First-principles data

Within rev-vdW-DF2, the reaction HCOOH* → HCOO* + H* on Rh(111) precovered with 3.0 PF3 per nm² (1.01 nm² cell) (remark: not checked against measurements) is found to have an energy of reaction with all species adsorbed separately of -0.59 eV.